First-principles data

Ge2SiN4 (P21/m) (-2.4% biaxial strain in the (010) plane, other dimensions held) was studied in PBE0@PBE, where its calculated energy gap equals 5.2 eV.
RhCo (P6̄m2) was studied in WC, where its net magnetization equals 0.9 μB per atom.
ScInO3 (R32) (R32 order with 88% unlike pairs) was studied in MACE-MPA-0 (machine-learned potential), where its isotropic shear modulus μ (Hill approximation) equals 69.76 GPa, its isotropic Young's modulus in the Voigt–Reuss–Hill (VRH) scheme equals 183.2 GPa, its highest Γ-point phonon frequency of the simulation cell equals 623.0 cm^-1 and its energy relative to the R3c ordering equals 3.693 meV/atom.
GaBO₂S (Ima2) (strained +3.6% in shear between [010] and [001]) was studied in PBE, where its effective mass of electrons equals 0.36 m_e.
MoSTe (R3m) (-1.5% (0001) biaxial strain) was studied in GW (G₀W₀@PBE), where its calculated energy gap equals 0.7 eV.
HfTiO₄ (Pc) (+1% [100] uniaxial strain, lateral dimensions fixed) was studied in PBE (remark: doubtful: the k-points may have missed a band edge, or a crossing of bands), where its hole effective mass mh* harmonically averaged over directions equals 2.841 m_e.
Within HSE06@PBE, ZnSnF₆ (Pm) ((100)-plane biaxial strain: +2%, cell clamped out of plane) is found to have a calculated direct gap Eg,dir of 3.986 eV.
CoAl (R3̄m) was studied in r²SCAN (remark: doubtful: it includes the strain energy of another functional's geometry), where its formation energy per atom equals -0.2 eV atom⁻¹. Experimentally, CoAl (Pm-3m) has a formation enthalpy of -110 kJ/mol.